DFT results

With revPBE, we obtain for intermetallic Ag2CuRu (space group No. 156) (on the lattice of Ag2CuAl) a DOS within ~0.2 eV of E_F of 0.806 states/eV per atom, an average Fermi velocity of 3.942 10⁵ m/s and a spin polarization around the Fermi energy of 0.63 %.